Crystal  Case  Functional  Saddle-point distance R(B···Al) of the bond formed in the reaction [Å]  Saddle-point distance R(C···Al) of the bond formed in the reaction [Å]  Saddle-point distance R(B···C) of the bond broken in the reaction [Å]  Imaginary wavenumber of the transition state (lower limit) [cm^-1]
clean AlN(0001)-2×2 with Al adatoms  reaction B(C2H5)3(g) → B(C2H5)2* + C2H5* (dissociative adsorption; B(C2H5)2 goes to the Al adatom and C2H5 to the Al rest atom) at an adatom and the nearest rest atom (bare Al and bare Al), 1.00 nm² cell  r2SCAN+rVV10  2.18  2.09  2.06  458